At the harmonic transition-state theory on r²SCAN+rVV10//rev-vdW-DF2 level, Mo(PF3)6* → Mo(PF3)5* + PF3* on Mo(110) precovered with 3.4 I atoms/nm² (periodic surface cell of 1.75 square nanometres) (remark: the same calculation in rev-vdW-DF2 missed its lab check on clean surfaces' barriers; a ligand is bound by another atom than usual; the barrier may be too high, as the path starts above the reactants' lowest state; only an estimate, as no saddle converged) shows a log10 k_f(200 °C) in s⁻¹ of -8.9, a log10 k_f(300 °C) in s⁻¹ of -4.9 and a log10 k_f(400 °C) in s⁻¹ of -2.0.